DFT results

melt-quenched amorphous TiO$_2$-GeO$_2$-Ta$_2$O$_5$ (36.9 mol% GeO$_2$ and 11.7 mol% Ta$_2$O$_5$, balance TiO$_2$) | r2SCAN meta-GGA (remark: a learned potential made the glass) | static dielectric constant: 15.032
melt-quenched amorphous Se$_{32}$Sb$_{31}$As$_{26}$Te$_{11}$ | r2SCAN meta-GGA (remark: a learned potential made the glass) | static dielectric constant: 27.945